According to r2SCAN + a Boltzmann size-effect model, NiAs-type IrSn (averaged over orientations, single crystal with fully diffuse surfaces) (remark: not checked against measurements; its bulk resistivity comes from a calculation that missed its lab check) has a thin-film resistivity at 295 K (5 nm thick) of 21.9 μΩ cm, a thin-film resistivity at 295 K (10 nm thick) of 16.4 μΩ cm, a thin-film resistivity at 295 K (20 nm thick) of 13.4 μΩ cm and a thin-film resistivity at 295 K (50 nm thick) of 11.6 μΩ cm.
At the r2SCAN+rVV10 level, the band of the O-H stretch of weakly hydrogen-bonded OH bonded to Si (one mode per cell) at the reacting site after the step O-H* + HfCp(NMe2)3 → O-Hf(C5H5)(NMe2)2* + HNMe2 on α-cristobalite SiO2(101) with a single-silanol density of 4.9 nm⁻² (1.6 nm² cell) (remark: the product may have lower forms) shows a mean length of the stretching bonds of 0.967 Å, a Cartesian force constant between the bond's two atoms (along the bond) of 47.8 eV/Å² and a hydrogen-bond length from H to O of 2.32 Å.
At the r2SCAN level, a single C atom inserted into amorphous Ta4N5 (mean over cells) (remark: not checked against measurements; the glass itself settled at a site, which makes this unsure; a learned potential made the glass) shows a zero-point correction to the activation energy of diffusion of -0.02 eV.
At the DD-r2SCAN level, the W interstitial in zinc-blende SiGe (an ordered alloy, in its lowest form at each charge) (remark: not checked against measurements) shows a lowest principal value of the elastic dipole (positive if it expands the crystal) (charge +1, Fermi level at the valence band top) of 3.7 eV, a middle principal value of the elastic dipole (positive if it expands the crystal) (charge +1, Fermi level at the valence band top) of 3.7 eV and a highest principal value of the elastic dipole (positive if it expands the crystal) (charge +1, Fermi level at the valence band top) of 4.3 eV.